When Hf_Ti in tetragonal TiWRu3Co3 in P-4m2, No. 115 (1 in 4) is calculated with HSE06 hybrid DFT, the density of states within about 0.4 eV of the Fermi level is 0.647 states/eV per atom. When rhombohedral Zr2IrCo in R-3m, No. 166 is calculated with r2SCAN meta-GGA, the density of states within about 0.4 eV of the Fermi level is 0.504 states/eV per atom and the largest spin moment on one atom is 1.653 μB. When Ba2SrAg6 in P6/mmm is calculated with r2SCAN meta-GGA, the density of states within about 0.4 eV of the Fermi level is 0.393 states/eV per atom. We ran r2SCAN meta-GGA on Hf_Ti in hexagonal Zr3Ti3GaSb2 in P-62m, No. 189 (16.7% Hf) and found that its density of states within about 0.4 eV of the Fermi level is 0.513 states/eV per atom.